Simulation summary

C49 TiSi2 [Cmcm], (001) surface, 5.3 Å film; GGA-PBE (remark: doubtful: it includes the strain energy of another functional's geometry); surface energy: 1.7 J m-2
tetragonal strontium titanate, neutral vacancy on the Ti sublattice, 40-atom simulation cell; PBE0 (remark: doubtful); total spin moment m_s of the cell: 4 μB
MgCuAl2 [Cmcm]; PBE+D4; calculated band-gap energy: 0.0 eV
B2 cesium iodide, neutral vacancy on the I sublattice, 32-atom cell, Cs-rich growth conditions; SevenNet-l3i5+D3(BJ) (machine-learned potential); formation enthalpy: -1.5 eV
theta-TaN [P-6m2], neutral N vacancy, 36-atom cell; GGA-PBEsol (remark: doubtful); average DOS within approximately ±0.4 eV of the Fermi level: 0.166 states/eV per atom
WS2 [P63/mmc]; GLLB-SC; average electron effective mass: 0.52 m0
Ge3Si2Sn(100) surface [I-4m2], H-passivated thin film, t = 4.0 Å; RPBE (remark: doubtful: it includes the strain energy of another functional's geometry); surface formation energy with respect to the bulk and H2 molecules: 0.145 J m-2
lithium hydrosulfide [Ama2], neutral Li self-interstitial, 48-atom simulation cell; GGA-PBEsol; calculated largest E_g near the Fermi energy: 3.141 eV; calculated energy gap between occupied and unoccupied states: 0.000 eV
m-zirconia(010) surface, 10.4 Å thick layer; rigid-ion Morse (force field); surface energy: 3.9 J m-2 [measured: ZrO2 (monoclinic, P21/c): mean surface energy 3.4 J/m² (surface enthalpy, anhydrous surface, averaged over facets, calorimetry on nanoparticles)]
Al4CuRu(100) surface [I422], 11.9 Å thick layer; GGA-PBEsol; average DOS within approximately ±0.2 eV of the Fermi level: 0.515 states/eV per atom
Na2TaO3 [C2/m], Cd substituting for Na (site 2 of 3), 1 in 12; r2SCAN meta-GGA; a-axis length: 5.524 Å; unit cell dimension b: 9.120 Å; c-axis length: 5.928 Å; average bond length at the dopant site (6 nearest neighbors): 2.428 Å; relative change in volume per atom: 2.112 %
ordered W0.5Mo0.5Te2 [Pmma], isolated sheet, 2 ML; vdW-DF2; electron affinity (EA): 4.3 eV
AlAsGa2InP3 [Cm]; SevenNet-l3i5 (machine-learned potential); formation energy referenced to the R3m phases of Ga3AlP3As and In3AlP3As: 5.730 meV/atom
TaNbO5 [Amm2]; GGA-PBE (remark: doubtful: the cell and its end members may not have kept one structure); formation energy referenced to the Cmmm phases of Ta2O5 and Nb2O5: -1.120 meV/atom
LiSbTe2 [P-3m1]; GGA-PBEsol; average electron effective mass: 0.13 m0
BaIn4, (100) slab, around 7 Å in thickness; r²SCAN+rVV10; electron work function: 3.9 eV
khatyrkite (Al2Cu), neutral vacancy on the Cu sublattice, 24-atom cell, Cu-rich growth conditions; GGA-PBEsol; formation enthalpy: 1.1 eV
theta-alumina(001) surface, 22.0 Å thick layer; HSE06@PBE; IP: 7.9 eV
Cl2Li5N(11-20) surface [R-3m], 5.4 Å thick layer; r2SCAN meta-GGA; surface energy: 0.5 J m-2
LiCaGaAs2 [P3m1], (11-20) surface, 6.2 Å film; PET-MAD-S 1.6 (machine-learned potential); surface energy: 0.7 J m-2
ordered NiGe0.125Si0.875 [Pm]; PET-OMat-S (machine-learned potential); formation enthalpy: -0.4 eV atom⁻¹
Zr [Fm-3m], (001) surface, 11.3 Å film; GGA-PBE; surface energy: 1.4 J m-2 [measured: Zr (α (hcp), P63/mmc): mean surface energy 1.9 J/m²]
HfSi6Ta2(001) surface [C222], 13.3 Å thick layer; PET-MAD-S 1.6 (machine-learned potential); surface energy: 2.3 J m-2
Al2BIn2P5(010) surface [Cm], 5.8 Å thick layer; r2SCAN meta-GGA; electron affinity (EA): 4.9 eV